Simulation summary

At the r2SCAN on HSE06 geometries level, a S substitutional on O paired with a Sn substitutional on Hf in baddeleyite-type hafnium oxide (charge -1, spin 1/2, on the O site with 3 Hf at a mean 2.08 Å, about C1 symmetry, nucleus: O with 3 Hf at 2.09 to 2.24 Å and 1 Sn at 2.13 Å, 2.13 Å from the atom with the most spin) (remark: this charge is never the stable one; in a test radical the isotropic part was over 25% off the all-electron value) shows a ¹⁷O Fermi contact term of -83.1 MHz and an axial component of the ¹⁷O hyperfine tensor, (A∥ − A_iso)/2 of -8.44 MHz.